Computed values

Within r2SCAN+SOC, a neutral missing Cu atom (v_Cu) in MgAuCu2 (No. 123) (32-atom cell, from the pure elements) (remark: doubtful: it includes the strain energy of another functional's geometry) is found to have a defect formation energy of 0.49 eV.
Ta6GeSe11 (P3) (far pair) was studied in SG4, where its density of states within about 0.4 eV of the Fermi level equals 0.646 states/eV per atom.
An atomically thin sheet of TaW4S8Se2 (No. 8) (1 layer) was studied in rVV10, where its cleavage energy equals 0.47 J/m2.
Within r2SCAN+rVV10, a Ni3Al(1 0 0) slab (No. 59) (8.1 Å film) is found to have a density of states within about 0.2 eV of the Fermi level of 1.328 states/eV per atom.
Ti2Rh6B (Fm-3m) was studied in r2SCAN, where its energy of formation equals -0.73 eV/atom.
Within vdW-DF3-opt2, a Pt2NiAl4(10-10) slab (No. 166) (4.8 Å film) is found to have a calculated band gap of 0.00 eV.
Within optPBE-vdW, a BaPt4Si4(1 0 0) slab (No. 87) (16.9 Å film) (remark: doubtful) is found to have a density of states within about 0.2 eV of the Fermi level of 0.319 states/eV per atom.
Within PBEsol, a neutral missing Co atom (v_Co) in PrCo2Si2 (No. 139) (25-atom cell, from the pure elements) is found to have a defect formation energy of 1.69 eV.